Calculated properties

DFT (r2SCAN) run on low-temperature monoclinic BiPO₄ finished: ε_inf = 4.17, lowest zone-center optical phonon frequency = 52 cm⁻¹, frequency of the highest optical mode at the Γ point (LO–TO splitting included) = 1155 cm⁻¹
DFT (r2SCAN) run on rhombohedral Na₃AlF₆ (R-3) finished: ε_inf = 1.78
DFT (r2SCAN) run on cubic Ba₂IrNbO₆ (Fm-3m) finished: ε_inf = 6.89
hybrid DFT (HSE06) run on tetragonal K₂Pd(CN)₄ (I4₁/amd) finished: ε_inf = 2.38, lowest zone-center optical phonon frequency = 8 cm⁻¹, frequency of the highest optical mode at the Γ point (LO–TO splitting included) = 2265 cm⁻¹
DFT (r2SCAN) run on triclinic NaBiCl₄ (P-1) finished: ε_inf = 3.75
DFT (r2SCAN) run on LuAlF6 (R-3) finished: ε_inf = 1.98, lowest zone-center optical phonon frequency = 83 cm⁻¹, frequency of the highest optical mode at the Γ point (LO–TO splitting included) = 714 cm⁻¹
hybrid DFT (HSE06) run on Ca2(CN2)F2 (P-1) finished: ε_inf = 2.77, lowest zone-center optical phonon frequency = 167 cm⁻¹, frequency of the highest optical mode at the Γ point (LO–TO splitting included) = 2202 cm⁻¹
DFT (r2SCAN) run on double perovskite Ba₂ScSbO₆ finished: ε_inf = 4.20, lowest zone-center optical phonon frequency = 120 cm⁻¹, frequency of the highest optical mode at the Γ point (LO–TO splitting included) = 748 cm⁻¹, average frequency ω_avg of the polar lattice vibrations = 196 cm⁻¹
DFT (r2SCAN) run on hexagonal Zr₂Br₃Cl₃ (P-62m) finished: ε_inf = 8.50
DFT (r2SCAN) run on Hg₂Ta₂O₇ pyrochlore finished: ε_inf = 6.19, lowest zone-center optical phonon frequency = 43 cm⁻¹, frequency of the highest optical mode at the Γ point (LO–TO splitting included) = 904 cm⁻¹, average frequency ω_avg of the polar lattice vibrations = 89 cm⁻¹
DFT (r2SCAN) run on monoclinic NaVO₃ (P2₁/m) finished: ε_inf = 3.13, lowest zone-center optical phonon frequency = 54 cm⁻¹, frequency of the highest optical mode at the Γ point (LO–TO splitting included) = 1028 cm⁻¹, lowest IR-active phonon frequency = 114 cm⁻¹, static birefringence = 1.26
DFT (r2SCAN) run on BeHfF6 (Cmcm) finished: ε_inf = 2.04, lowest zone-center optical phonon frequency = -73 cm⁻¹, frequency of the highest optical mode at the Γ point (LO–TO splitting included) = 951 cm⁻¹
hybrid DFT (HSE06) run on rhombohedral BaPbF₄ (R-3m) finished: ε_inf = 2.58, lowest optic-mode frequency ω_opt,min = 17 cm⁻¹, highest vibrational frequency = 334 cm⁻¹
DFT (r2SCAN) run on cubic Cs₃TlF₆ (Fm-3m) finished: ε_inf = 2.27, lowest zone-center optical phonon frequency = -81 cm⁻¹, frequency of the highest optical mode at the Γ point (LO–TO splitting included) = 478 cm⁻¹
DFT (r2SCAN) run on orthorhombic Ag₂PbBr₄ (Cmmm) finished: ε_inf = 4.83, lowest optic-mode frequency ω_opt,min = 13 cm⁻¹, frequency of the highest optical mode at the Γ point (LO–TO splitting included) = 145 cm⁻¹, frequency of Ag vibrating in phase with its periodic images = 57 cm⁻¹
DFT (r2SCAN) run on cubic Ga₄SiS₄ (Pa-3) finished: ε_inf = 7.33
DFT (r2SCAN) run on LuBi2S4Cl (C2/m) finished: ε_inf = 7.76, lowest zone-center optical phonon frequency = 37 cm⁻¹, frequency of the highest optical mode at the Γ point (LO–TO splitting included) = 307 cm⁻¹, average frequency ω_avg of the polar lattice vibrations = 57 cm⁻¹
DFT (r2SCAN) run on ThGeO4 (I41/amd) finished: ε_inf = 3.73, lowest zone-center optical phonon frequency = 107 cm⁻¹, frequency of the highest optical mode at the Γ point (LO–TO splitting included) = 832 cm⁻¹
DFT (r2SCAN) run on hexagonal LiTaO₂ (P6₃/mmc) finished: ε_inf = 7.37, lowest zone-center optical phonon frequency = 54 cm⁻¹, frequency of the highest optical mode at the Γ point (LO–TO splitting included) = 720 cm⁻¹
DFT (r2SCAN) run on orthorhombic BaYCuS₃ (Cmcm) finished: ε_inf = 6.03, lowest optic-mode frequency ω_opt,min = 62 cm⁻¹, frequency of the highest optical mode at the Γ point (LO–TO splitting included) = 333 cm⁻¹, local-mode frequency of copper with the rest of the lattice clamped = 125 cm⁻¹
DFT (r2SCAN) run on antiperovskite Mg₃SbN finished: ε_inf = 10.37, lowest zone-center optical phonon frequency = 156 cm⁻¹, frequency of the highest optical mode at the Γ point (LO–TO splitting included) = 530 cm⁻¹, average frequency ω_avg of the polar lattice vibrations = 187 cm⁻¹
DFT (r2SCAN) run on orthorhombic CsLiZrSe₃ (Cmcm) finished: ε_inf = 6.57, lowest zone-center optical phonon frequency = 27 cm⁻¹, frequency of the highest optical mode at the Γ point (LO–TO splitting included) = 446 cm⁻¹, average frequency ω_avg of the polar lattice vibrations = 33 cm⁻¹
DFT (r2SCAN) run on orthorhombic Be₂ThB₂O₇ (Pmn2₁) finished: ε_inf = 3.83, lowest zone-center optical phonon frequency = 63 cm⁻¹, frequency of the highest optical mode at the Γ point (LO–TO splitting included) = 1202 cm⁻¹, average frequency ω_avg of the polar lattice vibrations = 116 cm⁻¹
DFT (r2SCAN) run on hexagonal LiBaP (P6₃/mmc) finished: ε_inf = 7.46